{"compound": "rutile (TiO2)", "system": "substitutional Mo impurity at the Ti site (Mo_Ti), charge +1, spin 1/2, about Cs symmetry, nucleus: Ti with 6 O at 1.91 to 2.02 Å, 2.99 Å from the atom with the most spin, mean of 2 alike", "method": "HSE06 hybrid DFT", "remark": "hardly checked against measurements for such a metal; its structure isn't quite that of the measured centre", "smallest-magnitude principal value of the ⁴⁷Ti hyperfine tensor [MHz]": -8.51, "principal value of A(⁴⁷Ti) with the second-largest magnitude [MHz]": -9.21, "principal value of A(⁴⁷Ti) with the largest magnitude [MHz]": -9.77, "core correction A1c to the isotropic ⁴⁷Ti HFCC [MHz]": 0.42}